When an O atom (neighbours Ga at 1.81 Å (which has 4 O), Ga at 1.86 Å (5 O), Ga at 2.15 Å (5 O)) in amorphous Ga2O3 (defect-free, quenched sample 6, 1 eV broadening, energy scale calibrated to ZnO's measured peak) is calculated with r2SCAN with half a core hole (remark: such values missed their lab check; a learned potential made the glass), the O K-edge absorption onset at a cross section of 0.25 Mb is 532.55 eV, the centroid energy of the O K-edge absorption spectrum between 528 and 548 eV is 539.27 eV, the O K-edge NEXAFS peak position (1st of 4) is 534.6 eV, the energy position of oxygen K-edge XANES peak 2 of 4 is 538.1 eV, the energy of the 3rd of 4 peaks in the O K-edge XAS spectrum is 540.2 eV and the photon energy of the 4th of 4 absorption maxima at the oxygen K edge is 545.9 eV.
When dual cation-doped m-HfO2 (P21/c) with Y on 6.25% and Ce on 3.12% of cation sites and charge-compensating vacancies on 1.56% of O sites (no applied stress, one SQS realization with cell contents Hf29Y2CeO63) is calculated with r2SCAN+rVV10 (remark: not checked against measurements), the ⟨ε_∞⟩ is 4.61.
We ran r2SCAN+rVV10 on the Ruddlesden-Popper phase Ca4Hf3O10 (pseudomorphic (001) layer, equibiaxial strain +2%, crystal symmetry P21/c) (remark: not checked against measurements; the Ruddlesden-Popper cell can't hold tilts that may lower it) and found that its energy cost of straining the stress-free cell is 207.1 meV per formula unit and its average in-plane normal stress (positive in tension) is 6.0 GPa.
When a pair made of Hf-site Al and Hf-site Ga in ordered Hf0.5Zr0.5O2 (space group Pc) (polar orthorhombic phase, Hf and Zr in alternate (001) planes, charge -1, spin 1/2, about C1 symmetry, nucleus: Zr with 7 O at 2.05 to 2.34 Å, 3.5 Å from the atom with the most spin) is calculated with r2SCAN on HSE06 geometries (remark: this charge is never the stable one), the e²qQ/h (⁹¹Zr) is -25.2 MHz and the net spin within the atom's Voronoi cell is -0.001 electrons.
When gaseous AlH2Cl (name: chlorodihydridoaluminium) is calculated with binary-encounter-Bethe (BEB) theory on G0W0 levels//ωB97X-D3(BJ) (remark: not checked against measurements), the total ionization cross section at an incident electron energy of 100 eV is 6.80 Å², the total ionization cross section at an incident electron energy of 200 eV is 5.05 Å², the total ionization cross section at an incident electron energy of 500 eV is 2.81 Å² and the total ionization cross section at an incident electron energy of 1000 eV is 1.66 Å².
We ran optB88-vdW//rev-vdW-DF2 on the reaction (CH3)2NNH2* → N(CH3)2* + NH2* on Mo(110) precovered with 10.7 O per nm² (1.12 nm² cell) (remark: the same calculation in rev-vdW-DF2 missed its lab check on clean surfaces' barriers; the layer rearranges into a higher form than its reference, and a lower one may exist; the layer has a lower arrangement that the search missed) and found that its transition-state energy relative to the adsorbed reactant is 0.70 eV.
We ran r2SCAN ΔSCF on HSE06 geometries on an O atom (bonded to 3 Al at 1.79 to 1.94 Å; 4.3 Å from the defect's centre; 4.4 Å into the amorphous Al2O3 from the other interface) at an O vacancy (charge +2; 3.3 Å into the amorphous Al2O3 from the interface) in a stack of amorphous Al2O3 on amorphous In3GaZn2O8 (remark: atoms' shifts narrowly missed their lab check; one small model of the interface; includes a wider rearrangement of the stack) and found that its oxygen 1s binding energy minus its average over the interior of the amorphous Al2O3 lacking the defect is 0.97 eV.
We ran r2SCAN ΔSCF on r2SCAN+rVV10 geometries on a Cl atom (in ClSi; bonded to Si) of reacted Si2Cl6 (split into ClSi (on Ta), 5 × Cl (on Ta) and Si (on Ta)) on bare Ta(110) (coverage 0.81 per nm²) (remark: not checked against measurements; other products may be lower) and found that its BE(Cl 2p3/2) + Φ(adsorbate-free surface) − BE(Cl 2p3/2, Cl bonded to Si in Si2Cl6 gas) is -2.81 eV, its Cl 2p3/2 BE shift, initial-state part (adsorbate-free surface WF added, reference: Cl bonded to Si in gas-phase Si2Cl6) is -0.52 eV and its Cl 2p3/2 BE shift due to final-state effects, referenced to Cl bound to Si in Si2Cl6 vapor (WF of the adsorbate-free surface added to the BE) is -2.29 eV.
When Sr-site Pt in cubic strontium titanate is calculated with DFT (r2SCAN) (remark: the spin is unsure), the unpaired electron count at charge +6 is 2, the unpaired electron count at charge +5 is 1, the unpaired electron count at charge +4 is 0.0, the unpaired electron count at charge +1 is 1 and the unpaired electron count at charge 0 is 0.0.
When gaseous HfOI2 (name: diiodooxohafnium) is calculated with G0W0@ωB97X-D3(BJ)//ωB97X-D3(BJ) (remark: not checked against measurements), the E_B of occupied level 7 (numbered from the HOMO, degenerate levels grouped) is 12.2 eV, the E_B of occupied level 8 (numbered from the HOMO, degenerate levels grouped) is 21.1 eV and the E_B of occupied level 9 (numbered from the HOMO, degenerate levels grouped) is 26.8 eV.
When a pair made of O-site F and La-site Hf in A-type lanthanum oxide (charge -1, spin 1/2, on the O site with 6 La at a mean 2.73 Å, about C1 symmetry, nucleus: La with 7 O at 2.32 to 2.79 Å, 6.68 Å from the atom with the most spin) is calculated with PBEsol on HSE06 geometries (remark: the cell is far too small for this state; the isotropic part lacks core polarization), the A_iso(¹³⁹La) is 23.8 MHz and the anisotropic ¹³⁹La hyperfine coupling constant b (A∥ = a + 2b) is -0.37 MHz.
When HBr on (111)-oriented diamond with a single hydrogen atom bonded to every surface carbon (coverage 1.14 × 10¹⁴ cm⁻², molecular state) is calculated with r2SCAN+rVV10, the energy cost of deforming the surface to its adsorbed geometry is 0.00 eV, the distortion energy of the adsorbate, E_dist,ads is 0.00 eV, the ΔE_int of the deformed adsorbate and slab is -0.16 eV, the nonlocal dispersion contribution to the adsorption energy is -0.11 eV, the ΔZPE of adsorption is 0.01 eV and the top harmonic vibrational wavenumber of the adsorbate is 2546 cm⁻¹.
We ran LAK on r2SCAN geometries on an O atom (bonded to 1 In, 1 Ga and 1 Zn at 1.86 to 2.07 Å) in a-InGaZnO (In:Ga:Zn = 2:1:2) (defect-free, melt-quenched sample 6) (remark: such values missed their lab check; a learned potential made the glass) and found that its C_Q (e²qQ/h) of ¹⁷O is 5.34 MHz.
We ran HSE06 + one-dimensional multiphonon theory on Cd-site Ru in zincblende cadmium telluride (total magnetic moment 0 μB for q = +2 and 1 μB for q = +1) (remark: such values missed their lab check badly, and real capture can be far faster) and found that its σ_p(T = 300 K) for direct multiphonon capture of a hole at a defect of charge +1 is 4.2e-16 cm², its σ_p(T = 150 K) for direct multiphonon capture of a hole at a defect of charge +1 is 2e-16 cm², its σ_p(T = 450 K) for direct multiphonon capture of a hole at a defect of charge +1 is 5.4e-16 cm², its direct multiphonon rate coefficient for hole capture at room temperature into the defect with initial charge q = +1 is 5.6e-09 cm³/s and its E_a of the hole-capture cross-section σ_p(T) around 300 K (initial charge state q = +1) is 0.02 eV.
We ran PBEsol ΔSCF on r2SCAN+rVV10 geometries on a surface Al atom (bonded to 5 O, and to F of the adsorbate; 1.6 Å below the adsorbate-free surface's top heavy atom) beside reacted HF (split into F (on Al) and H (on O)) on OH-terminated α-Al2O3(1-102) with terminal and bridging OH densities of 4.1 and 4.1 nm⁻², respectively (0.82 nm⁻² coverage) (remark: its lab check passed, but had no case like this; its calibration, in a metal, may not carry over; other products may be lower) and found that its Al 2p3/2 core ionization energy (relative to the vacuum level of the surface with no adsorbate, calibrated using one experimental peak) is 79.06 eV.
We ran RPBE-D3//r2SCAN+rVV10 on aniline adsorbed on hydroxylated monoclinic ZrO2(001), with 7.5 bridging OH per nm² (coverage 0.93 × 10¹⁴ cm⁻², molecular state) (remark: not checked against measurements) and found that its ΔE_ads (negative means binding) is -1.04 eV.
We ran r2SCAN+rVV10//rev-vdW-DF2 on cyclo[CH2CH2CH2CH2CH2CH2] on Mo/Si-terminated (110)-oriented tetragonal MoSi2 (remark: the same calculation in rev-vdW-DF2 missed its lab check) and found that its binding energy to the surface (negative if bound) is -0.71 eV and its energy of formation from CH4(g) and H2(g) is 3.63 eV.
We ran rev-vdW-DF2 on CH2CH* → CH2C* + H* on Si-terminated HfSi(210) (b < c < a) and found that its r(C···H) of the scissile bond in the transition structure is 1.73 Å, its imaginary frequency of the transition state (magnitude, rigid slab) is 971 cm⁻¹, its q_Bader(ads) at the TS is -1.61 e and its ΔZPE‡ (forward) is -0.13 eV.
We ran ωB97M-V/SMD//B3LYP-D4 on the first activated complex in the rupture of the Si–N bond of SiF3–NHSiH3 (a cluster mimicking silicon nitride) by OH⁻ in aqueous medium (no further explicit waters, etchant at 1 mol/L, associative path; at this point: Si-O forms and H transfer) and found that its Wiberg bond index of the Si–N bond to the leaving group is 0.87, its charge of the central Si in Knizia's intrinsic atomic orbital scheme is 2.04 e, its IAO charge on the leaving N is -1.25 e and its Wiberg bond order of the Si–O bond being formed is 0.10.
We ran r2SCAN+rVV10 on the etch step H(g) → H (on the site's neighbour Si), with none of the surface's bonds parted (the first reaction of H• near the Si-Si back bond of (*Si)2SiCl2; once the site has reacted with 1 Cl2) on Cl/Si0.5Ge0.5(100)-(2×1) at a coverage of one Cl on each dimer atom (near the site: one Si that starts bonded to Si at 2.33, Si at 2.35, Si at 2.35 and Ge at 2.41 Å, 1.22 nm² cell) (remark: includes the strain of a crowded layer; one random arrangement of the alloy; the saddle may be that of another motion) and found that its Si-H distance at the transition state (a bond that the reaction forms) is 3.95 Å.
When a Ga atom (bonded to 4 O; 3.23 Å from the defect) at an O vacancy holding one H (charge -1; as H on metal; the missing O was bonded to 3 In and 1 Zn; nearest metals In at 1.8 Å, In at 2.1 Å, Zn at 2.2 Å, In at 2.3 Å and Ga at 3.2 Å) in a-InGaZnO (In:Ga:Zn = 2:1:1) is calculated with HSE06 on r2SCAN geometries (remark: such values missed their lab check; a learned potential made the glass; it may ionize in a larger cell; metals trap two of the electrons, and in HSE06 such forms are almost never as stable as charge +1), the nuclear quadrupole coupling constant C_Q of ⁷¹Ga is 14.1 MHz.
We ran hybrid DFT (HSE06) on Mg-site Co in B1 magnesium oxide (net spin moment: 2 μB for charge +1, 3 μB for charge 0, metastable defect configuration for charge +1) (remark: a lower electronic state was found; such barriers missed their lab check, and real ones can be far lower) and found that its ΔE_b for electron capture, q = +1 (classical, from potential energy curves along the configuration coordinate) is 1.86 eV, its Marcus-theory energy barrier to electron capture, initial charge +1 is 2.33 eV and its E_b (Marcus), hole capture, q = 0 is 0.00 eV.
When solid C9H27Ge3P (SMILES [CH3][Ge]([CH3])([CH3])[P]([Ge]([CH3])([CH3])[CH3])[Ge]([CH3])([CH3])[CH3]) (molecular solid, space group: P21/c, formula units per primitive cell: 4, packing: hypothetical, from the Si analog) is calculated with rev-vdW-DF2, the lowest optic mode frequency at the Brillouin-zone centre is 16 cm⁻¹.
When hydrogen trapped by the silicon vacancy in cobalt monosilicide (space group P2_13) is calculated with DFT (r2SCAN) (remark: not checked against measurements), the log₁₀ c_v for 50% H trapping at 100 °C (c_v in vacancies per host atom) is -19.4, the log₁₀ c_v for 50% H trapping at 400 °C (c_v in vacancies per host atom) is -10.9 and the log₁₀ c_v for 50% H trapping at 800 °C (c_v in vacancies per host atom) is -7.0.
We ran r2SCAN+rVV10 on the nonpolar orthorhombic Pbcn polymorph of Hf0.5Zr0.5O2 (in-plane cell vectors of the polar phase's (011) plane scaled by +3% biaxial strain, own orientation of lowest energy, one special quasi-random Hf16Zr16O64 cell) and found that its average AIM (Bader) charge of Hf is 2.74 e, its average AIM (Bader) charge of Zr is 2.71 e and its average AIM (Bader) charge of O is -1.36 e.
When XeF2 on fluorinated bixbyite In2O3(111) (3.4 bridging F/nm²) (coverage 0.56 per nm², reacted: split into XeF (on O) and F (on In), 1 Xe-F bond opened) is calculated with ωB97M-V//r2SCAN+rVV10 (remark: not checked against measurements; other products may be lower), the reaction energy for chemisorption from the gas, with reaction at the surface (negative = exothermic) is -1.05 eV.
When the aqueous cleavage of the W-O bond of WO2(OH)-OWO2OH (a cluster model of WO3) by HF2⁻ with NH4⁺ (3 further explicit waters, etchant at 1 mol/L, its parts already together, a path on which the metal first binds the new group) is calculated with LC-ωPBE-D3(BJ)/SMD//B3LYP-D4 (remark: this method missed its lab check; in ωB97M-V/SMD it lies below a neighboring minimum, so is no barrier from that side; includes the metal's uptake of water; the metal may hold too few waters; forms with a further bridge, which can be much lower, were left out), the free energy of TS1 (W–F formation with H transfer) relative to the isolated reactants at 25 °C is -38.6 kJ mol⁻¹.
When ZnO (P63mc) with P on 1.39% of the Zn sites (5.9×10²⁰ cm⁻³) (periodic array of neutral dopants, at the undoped r2SCAN lattice, site symmetry 3m, no spin-orbit coupling) is calculated with LAK on r2SCAN geometries (remark: not checked against measurements; the Fermi level is uncertain), the Fermi level relative to the conduction band minimum is 1.438 eV.
We ran r2SCAN ΔSCF on r2SCAN+rVV10 geometries on a C atom (bonded to O and 2 C; one of 2 alike) of intact adsorbed acetylacetone (enol) on AlN(0001) with 3/4 ML of F (1 ML = one per top-layer Al atom) (1.00 nm⁻² coverage) (remark: its lab check passed, but had no case like this; the slab has an unscreened polarization field; the slab's own field lowers the top's lines by roughly 0.55 eV against the substrate's; a bond of the surface opens; less sure, as electrons probably drifted into a level that the hole pulls down) and found that its C 1s core ionization energy (relative to the vacuum level of the surface with no adsorbate, calibrated using one experimental peak) is 293.71 eV.
We ran r2SCAN on HSE06 geometries on a pair made of Ti-site Al and H at an interstitial site in rutile titanium dioxide (charge -1, spin 1/2, about C1 symmetry, nucleus: H with 1 O at 0.98 Å, part of the defect, 5.56 Å from the atom with the most spin) and found that its A_iso(¹H) is 0.01 MHz, its ¹H anisotropic hyperfine constant b (A∥ = a + 2b) is 0.31 MHz and its net spin within the atom's Voronoi cell is 0.000 electrons.
When the gas-phase reaction HfI3 → HfI2 + I is calculated with a collision-limit estimate on r2SCAN-D4//PBE0-D3(BJ) with Lindemann falloff (remark: not checked against measurements), the upper-limit log10 k (k in s⁻¹) at 300 °C with 100 Pa of N2 as bath gas is -19.5.
We ran DFT (r2SCAN) on GaAlAs2 (P-4m2) doped with oxygen to 6.8×10²⁰ cm⁻³ (3.12% of the arsenic sites) (ordered alloy, periodic array of neutral dopants, at the undoped r2SCAN lattice, site symmetry m) (remark: not checked against measurements; another form is close in energy, and other methods may prefer it) and found that its avg. NN bond length at the O atom is 2.434 Å, its shortest bond length around O is 1.747 Å, its maximum O–ligand bond length is 3.198 Å, its displacement of the O atom from its ideal lattice site is 0.81 Å, its net magnetisation per impurity atom is 0.97 μB and its avg. NN bond length of the replaced host atom (undoped) is 2.457 Å.